formula; system; method; distance between the V and Cl atoms of the bond being broken [Å]; Mayer bond order for the V-Cl bond being cleaved; distance between the Si and H atoms of the bond being broken [Å]; Mayer bond order for the Si-H bond being cleaved; forming V–H bond length [Å]; Mayer bond order of the incipient V···H bond
VCl4 + Si2H6 → VHCl3 + SiH3SiH2Cl ligand-exchange transition state in the gas phase; on the S = 1/2 spin surface; ωB97X-D3(BJ); 2.38; 0.67; 1.75; 0.32; 1.65; 0.59